DFT results

1. gaseous CrCl4⁺, doublet, cation of: chromium tetrachloride: PBE0-D3(BJ)//ωB97X-D3(BJ) ΔE_el(doublet → quartet) 0.64 eV